polar orthorhombic (Pca21) Hf0.5Zr0.5O2 with Be on 3.12% of the cation sites and compensating vacancies on 1.56% of the O sites, (111) film at +2% biaxial strain, one quasi-random Zr16Hf15BeO63 cell | r2SCAN (remark: not checked against measurements) | mean static dielectric constant at fixed strain: 27.0 | static dielectric constant normal to the film at fixed strain: 27.5 | mean electronic dielectric constant: 4.77 | ε_11^S (static, a = long axis): 21.3 | b-axis static k value at fixed strain: 29.6 | ε_33^S (static, polar axis c): 30.0
Si(100)-(2×1) surface with every surface dimer terminated by one H per atom, etch step (*Si)2(*SiH)SiH + HCl(g) → (*Si)2(*SiH)SiCl + H2(g) (HCl replacing H), A = 1.18 nm² per surface cell | r²SCAN+rVV10 | r(Si–Cl) for the newly formed bond, product: 2.08 angstrom
gas-phase ion-pair formation e⁻ + ZrCp(NMe2)3 → ZrCp(NMe2)2⁺ + NMe2⁻ + e⁻ | ωB97M-V//ωB97X-D3(BJ) (remark: not checked against measurements) | minimum energy thermochemically required for the reaction at 0 K: 8.34 eV
displacement of one H₂O from aqueous [Ga(H₂O)₆]³⁺ by I⁻ to form [GaI(H₂O)₅]²⁺ | PBE0-D3(BJ)/SMD//B3LYP-D4 with no outer waters (remark: the same calculation in ωB97M-V/SMD missed its lab check; the method's mean absolute error on like measurements is 8.8 log units) | log10 K_assoc at T = 25 °C: 5.8
elementary step CH₃C(O)CCCH₂* → CH₃CCCCH₂* + O* on the Ru/Si-terminated (110) surface of RuSi in the CsCl structure type | harmonic transition-state theory on rev-vdW-DF2 (remark: this method missed its lab check on barriers) | log10 k_fwd (s⁻¹) at 200 °C: 1.4 | log10 k_fwd (s⁻¹) at 300 °C: 3.5 | log10 k_fwd (s⁻¹) at 400 °C: 4.9 | log10(k_rev/s⁻¹) at 300 °C, per site at unit coverages: 7.3
gas-phase reaction HfCp2Cl2 + SiF(OH)(OSiH3)2 → Hf(OSiF(OSiH3)2)Cp2Cl + HCl, second reactant: a molecular model of a silanol beside a fluoride; surface modeled: silica | transition-state theory with Eckart tunneling on ωB97M-V//ωB97X-D3(BJ) (remark: not checked against measurements; overstated, as the saddle lies below the reactants) | log10 k_HPL at 100 °C (k in cm³/molecule/s): -18.0 | log10 k_HPL at 200 °C (k in cm³/molecule/s): -18.0 | log10 k_HPL at 300 °C (k in cm³/molecule/s): -18.0 | log10 k_HPL at 400 °C (k in cm³/molecule/s): -18.0
non-crystalline HfO₂ layer over a non-crystalline InGa₃Zn₂O₈ underlayer, O atom (bonded to 2 Ga at 1.86 to 1.87 Å and 1 Zn at 2.00 Å; 3.6 Å into the amorphous InGa3Zn2O8 from the interface) in a stack | HSE06 ΔSCF (remark: atoms' shifts narrowly missed their lab check; one small model of the interface) | core-level shift (CLS) of O 1s from its mean binding energy at interior sites of the amorphous InGa₃Zn₂O₈: 0.29 eV
AlSb (F-43m), Ta on Al's site | DD-RSH-CAM (remark: a charge may not be stable; a further charge may be stable) | lowest charge state that is stable: -2 e
amorphous InGaZnO4, O atom (bonded to 1 In, 1 Ga and 1 Zn; 2.95 Å from the defect) at an O vacancy holding one H (charge -1; as H on metal; the missing O was bonded to 2 Ga and 1 Zn; nearest metals Ga at 1.9 Å, Zn at 2.1 Å, Ga at 2.7 Å, Ga at 3.1 Å and Zn at 3.4 Å) | r2SCAN (remark: not checked against measurements; a learned potential made the glass; it may ionize in a larger cell; metals trap two of the electrons, and in HSE06 such forms are almost never as stable as charge +1; without the cell's charged background, about 0.2 eV higher per unit of positive charge; with the core hole its sign may differ) | O 1s XPS binding energy shift (initial-state approximation) referenced to the mean of all O sites in the defect-free film: -0.40 eV | defect-induced initial-state shift in the O 1s binding energy of the same atom: -0.11 eV
clean Ru(0001) surface, reaction RuCpEt(CO)2 → C9H9O2Ru* + H* (by C-H scission; RuCpEt(CO)2 = dicarbonyl(cyclopentadienyl)(ethyl)ruthenium) at a full inhibitor layer of butanethiol (bound by BuSH → C4H9S* + ½ H2; 5.7 per nm²), 1.57 nm² slab cell, gas phase at 10 Pa | transition-state theory on optB88-vdW//r²SCAN+rVV10 (remark: not checked against measurements; from a constrained structure, not a true saddle; the inhibitors move aside, over an unknown barrier; with estimated vibrations) | E_a(from adsorbed state, 250 °C) in the Arrhenius rate law: 5.33 eV | base-10 logarithm of the unimolecular rate constant from the adsorbed state in s⁻¹ at 250 °C: -40.3 | log10 of the reactive sticking probability at 250 °C: -54.6
4H-silicon carbide, native C interstitial, total magnetic moment 1 μB for q = -1 and 0 μB for q = -2 | HSE06 | configuration coordinate displacement ΔQ for the -1/-2 transition: 1.02 amu^½ Å | maximum ionic displacement between the -1 and -2 charge states: 0.11 angstrom
amorphous MoO₃ with 4.1 OH/nm² (model of the native oxide on Mo), reaction [C2H3O2]* + HfCl4 → Cl* + [C2H3O2]HfCl3* at a full inhibitor layer of acetic acid (bound by AcOH + OH* → C2H3O2* + H2O; 4.1 per nm²), slab cell with a surface area of 1.46 nm² | HSE06-D3(BJ)//r²SCAN+rVV10 (remark: not checked against measurements; a lower path may exist; a structure isn't fully relaxed; from a constrained structure, not a true saddle; one patch of a glass that a learned potential made; other bonds change too; the reference layer relaxed to a lower form) | apparent activation energy relative to the separated reactants: -0.41 eV | activation energy from the adsorbed state: 0.64 eV